Calculated properties

crystal	symmetry	case	theory	surface energy [J/m2]
tetragonal WTi₂(110) surface	I4/mmm	6.8 Å film	GGA-PBEsol	2.33
Sc5HfN4	C2/m	(100) surface, 6.7 Å film	r²SCAN	1.24